DFT results

rhombohedral PdPt3Te3Se5 (space group R3) was studied in SCAN (remark: doubtful: it includes the strain energy of another functional's geometry), where its energy of mixing from PdPt3Se8 and PdPt3Te8 in the R-3 structure equals -7.655 meV/atom.